DFT results

crystal & case & theory & remark & Ta 4f7/2 binding energy (referenced to the Fermi level, calibrated to one measured line) [eV] \\
\hline
clean, distorted cubic TaN(100) surface & surface Ta atom (bonded to 5 N, and to F of the adsorbate; 0.5 Å below the adsorbate-free surface's top heavy atom; one of 2 alike) beside reacted CF2 (split into C (on N and Ta) and 2 × F (on Ta)), areal coverage of 0.65 per square nanometer & PBEsol ΔSCF on r2SCAN+rVV10 geometries & its lab check passed, but had no case like this; the thin slab distorts; the surface is metastable, as it has a lower form; the slab is probably too thin, so it may be 0.4 eV off; its calibration, in a metal, may not carry over; other products may be lower & 24.12 \\